Computed values

| Crystal | Space group | Case | Method | Ionisation energy [eV] |
|---|---|---|---|---|
| Zr$_3$S$_2$Se$_4$ | - | two-dimensional crystal | r2SCAN+rVV10 | 6.11 |
| (110)-oriented Mg$_5$ZnO$_6$ surface | P$\bar{4}$m2 | 7.9 Å film | PBEsol | 5.02 |
| HgZnS2 | Pmn21 | (110) surface, 10.6 Å film | r²SCAN | 6.05 |
| MgF$_2$ | - | slab cut parallel to the (110) plane, about 10 Å thick, with Cl for the outermost F | HSE06 | 7.37 |
| (100)-oriented ScTiTaO$_6$ surface | P4$_2$nm | 9.4 Å film | LDA+U | 7.72 |
| K2BeO2 | P21/c | (010) surface, 11.5 Å film | HLE16 | 4.13 |
| (11$\bar{2}$0)-oriented BeCd$_2$ZnS$_4$ surface | R3m | 3.8 Å film | HSE06 | 6.94 |
| (110)-oriented Cs$_2$SrZn$_2$Se$_4$ surface | C2/m | 12.2 Å film | r²SCAN | 5.10 |
| (11$\bar{2}$0)-oriented LaMnSbO$_6$ surface | P312 | 5.1 Å film | r²SCAN | 6.57 |
| (11$\bar{2}$0)-oriented Cs$_5$AuAs$_2$ surface | R$\bar{3}$m | 9.2 Å film | HSE06 | 2.16 |
| (11$\bar{2}$0)-oriented ordered Sn$_{0.4}$Ge$_{0.6}$Se$_{0.4}$Te$_{0.6}$ surface | R3m | 8.3 Å film | HISS | 5.15 |
| (11$\bar{2}$0)-oriented SrAlSiH surface | P3m1 | 4.2 Å film | r2SCAN+D3(BJ) | 3.79 |